The (001) surface of CaCuSn3 (Cmmm) (ending in CaSn over CuSn2) was studied in r2SCAN meta-GGA, where its WF equals 3.09 eV.
Within r2SCAN+rVV10 with HSE06 band edges, O at the Se position in TeSe₂ (R3̄m, #166) (in the growth that favours it most) is found to have a ΔE_f(q = +2) with the Fermi energy at the VBM of 1.41 eV, a ΔE_f(q = 0) with the Fermi energy at the VBM of 0.73 eV, a ΔE_f(q = -1) with the Fermi energy at the VBM of 1.59 eV and a ΔE_f(q = -2) with the Fermi energy at the VBM of 2.20 eV.